{"compound": "tetragonal K₂CdGeTe₄", "space_group": "I4̄, no. 82", "method": "LDA", "harmonic average of the effective mass of holes over crystal directions [m_0]": 0.433}
{"compound": "orthorhombic Cs₂GeP₂", "space_group": "Ibam, no. 72", "method": "r²SCAN", "effective mass of electrons [m_0]": 0.88}
{"compound": "orthorhombic Ga₄PAsSb₂", "space_group": "Pmm2, no. 25", "method": "LDA", "remark": "without LO-TO splitting", "highest Γ-point phonon frequency [cm-1]": 328}
{"compound": "Zr2Se", "space_group": "P63/mmc", "method": "LDA", "lowest zone-center optical phonon frequency (negative if imaginary) [cm-1]": 80.35}
{"compound": "cubic CsLiSO₄", "space_group": "F4̄3m, no. 216", "method": "r²SCAN", "ΔHf [eV atom⁻¹]": -2.06}
{"compound": "tetragonal MgLi₂SiTe₄", "space_group": "I4̄2m, no. 121", "method": "OFR2", "effective mass of electrons [m_0]": 0.38}
{"compound": "trigonal Ag₃Te₂", "space_group": "P3̄m1, no. 164", "method": "HISS", "theoretical band gap Eg [eV]": 0.00}
{"compound": "orthorhombic Zr₃Mn₃Co₃SiGe₂", "space_group": "Imm2, no. 44", "method": "r2SCAN+rVV10", "theoretical band gap Eg [eV]": 0.39}
{"compound": "cubic BN", "space_group": "F4̄3m, no. 216", "system": "+3.6% uniaxial strain along [111]", "method": "HSE06", "theoretical band gap Eg [eV]": 5.70, "observed": "unstrained BN (cubic, F-43m): band gap = 6.36 eV"}
{"compound": "cubic TiIn₆", "space_group": "Fm3̄m, no. 225", "system": "on the lattice of ZrIn6", "method": "WC", "N(E) within ~0.2 eV of EF [states/eV per atom]": 0.650}
{"compound": "cubic perovskite RbMgCl₃", "system": "+1% biaxial strain in the (110) plane", "method": "r2SCAN+D4", "lowest zone-center optical phonon frequency (negative if imaginary) [cm-1]": 69.95, "average high-frequency dielectric constant": 2.705, "polarization-averaged long-wavelength refractive index": 1.645}
{"compound": "rhombohedral Zr₃V₃N₄", "space_group": "R32, no. 155", "method": "PBEsol", "intrinsic resistivity at 300 K [uOhm cm]": 98.1}
{"compound": "CuAl3As2Se2", "space_group": "P-4m2", "method": "PBEsol", "harmonic average of the effective mass of holes over crystal directions [m_0]": 0.347, "GH [GPa]": 33.28, "E_Hill [GPa]": 86.63, "elastic stiffness coefficient c11 [GPa]": 127.9, "elastic stiffness coefficient c12 [GPa]": 34.43}
{"compound": "monoclinic Cd₇S₂Se₂Te₃", "space_group": "C2/m, no. 12", "method": "r²SCAN", "ΔHf [eV atom⁻¹]": -0.54}
{"compound": "HgZnCdSe3", "space_group": "Cc", "system": "+1% uniaxial strain along [010]", "method": "Stillinger-Weber (force field)", "remark": "without LO-TO splitting", "highest Γ-point phonon frequency [cm-1]": 309}
{"compound": "FeNi7", "space_group": "Fm-3m", "method": "r²SCAN", "remark": "without LO-TO splitting", "highest Γ-point phonon frequency [cm-1]": 308}
{"compound": "tetragonal TiWCu", "space_group": "I4mm, no. 107", "method": "PBEsol", "remark": "doubtful: the cell is unstable against strain in DFT", "elastic stiffness coefficient c11 [GPa]": 195.3, "elastic stiffness coefficient c12 [GPa]": 249.6, "elastic stiffness coefficient c13 [GPa]": 158.8, "elastic stiffness coefficient c33 [GPa]": 242.9, "elastic stiffness coefficient c44 [GPa]": 79.68}
{"compound": "monoclinic ZrW₂S₅Se", "space_group": "Cm, no. 8", "system": "at 3 GPa", "method": "r2SCAN+rVV10", "length of lattice vector a [Å]": 13.07, "lattice parameter b [Å]": 3.308, "unit-cell parameter c [Å]": 8.341, "volumetric mass density [g/cm^3]": 6.772, "mean nearest-neighbour distance [Å]": 2.444, "shortest center-to-vertex distance in the Zr coordination polyhedron [Å]": 2.452}
{"compound": "rhombohedral CuPtF₆", "space_group": "R3̄, no. 148", "method": "r²SCAN", "N(E) within ~0.2 eV of EF [states/eV per atom]": 0.647, "spin polarization around the Fermi energy [%]": -100, "maximum spin magnetic moment on a single atom [μ_B]": 0.793}
{"compound": "rhombohedral Ti₂Pt₂GeSi", "space_group": "R3m, no. 160", "system": "-1% biaxial strain in the (0001) plane", "method": "optB88-vdW", "theoretical band gap Eg [eV]": 0.92}
{"compound": "rhombohedral CsBr₃", "space_group": "R3̄m, no. 166", "method": "HSE06", "theoretical band gap Eg [eV]": 3.31}
{"compound": "tetragonal Fr₂CaH₄", "space_group": "I4/mmm, no. 139", "method": "SOGGA", "Debye temperature from elastic constants [K]": 172.0}
{"compound": "monoclinic NaLiAu₂F₈", "space_group": "C2/m, no. 12", "method": "HSE06", "theoretical band gap Eg [eV]": 4.25}
{"compound": "Hg2SeTe", "space_group": "P3m1", "system": "+2.25% uniaxial strain along [1-100]", "method": "r²SCAN", "average Poisson strain [%]": -0.816}